First-principles data

tetragonal scheelite BiVO4 (I41/a) by HSE06 => calculated band gap 3.29 eV
SiGeO4 (Pnc2, No. 30) by LMBJ => calculated band gap 5.36 eV